Computed values

- Al8Mo3 [C2/m]: r2SCAN + spin-orbit coupling + Boltzmann transport (remark: the same calculation in r2SCAN missed its lab check; it has a gap in HSE06, so may be no metal) phonon-limited resistivity at 295 K (xx, along a) 179 μΩ cm, phonon-limited resistivity at 295 K (yy, along b) 362 μΩ cm, phonon-limited resistivity at 295 K (zz) 174 μΩ cm, phonon-limited resistivity at 295 K (xz) -41.4 μΩ cm, phonon-limited resistivity at 295 K (averaged over directions) 203 μΩ cm
- TaPd2 [Immm]: r2SCAN + spin-orbit coupling + Boltzmann transport (remark: the same calculation in r2SCAN missed its lab check) phonon-limited resistivity at 295 K (along a) 13.4 μΩ cm, phonon-limited resistivity at 295 K (along b) 12.1 μΩ cm, phonon-limited resistivity at 295 K (along c) 31.8 μΩ cm, phonon-limited resistivity at 295 K (averaged over directions) 15.9 μΩ cm
- beta1-NiZn: PBEsol + Boltzmann transport with electron-phonon scattering (remark: the same calculation in r2SCAN missed its lab check) phonon-limited resistivity at 295 K (along a) 4.79 μΩ cm, phonon-limited resistivity at 295 K (along c) 2.37 μΩ cm, phonon-limited resistivity at 295 K (from the conductivity's mean over directions) 3.57 μΩ cm, electron mean free path at 295 K, as ρλ over the phonon-limited resistivity 27.0 nm
- PtCd [P4/mmm]: r2SCAN + Boltzmann transport with electron-phonon scattering (remark: this method missed its lab check) phonon-limited resistivity at 295 K (along a) 4.47 μΩ cm, phonon-limited resistivity at 295 K (along c) 2.67 μΩ cm, phonon-limited resistivity at 295 K (from the conductivity's mean over directions) 3.65 μΩ cm, electron mean free path at 295 K, as ρλ over the phonon-limited resistivity 30.5 nm
- Heusler LuCu2In: PBEsol + Boltzmann transport with electron-phonon scattering (remark: the same calculation in r2SCAN missed its lab check) phonon-limited resistivity at 295 K 13.8 μΩ cm, electron mean free path at 295 K, as ρλ over the phonon-limited resistivity 9.55 nm
- Pb [Fm-3m]: r2SCAN + Boltzmann transport (remark: the phonons aren't converged; the lattice has imaginary phonons at 295 K in one or more functionals) phonon-limited resistivity at 295 K 17.8 μΩ cm, phonon-limited resistivity at 373 K 22.6 μΩ cm, phonon-limited resistivity at 673 K 40.7 μΩ cm
- Mo2CoB2 [Immm]: RPBE + Boltzmann transport (remark: the same calculation in r2SCAN missed its lab check) phonon-limited resistivity at 295 K (along a) 21.5 μΩ cm, phonon-limited resistivity at 295 K (along b) 16.9 μΩ cm, phonon-limited resistivity at 295 K (along c) 28.1 μΩ cm, phonon-limited resistivity at 295 K (averaged over directions) 21.2 μΩ cm
- epsilon-Ti2N: r2SCAN + Boltzmann transport (remark: this method missed its lab check) phonon-limited resistivity at 295 K (along a) 37.2 μΩ cm, phonon-limited resistivity at 295 K (along c) 13.0 μΩ cm, phonon-limited resistivity at 295 K (averaged over directions) 23.0 μΩ cm